monoclinic Rb2TaF2Br4 (C2/m)
functional: hybrid DFT (HSE06)
electronic density of states near the Fermi level (within about 0.2 eV): 0.452 states/eV per atom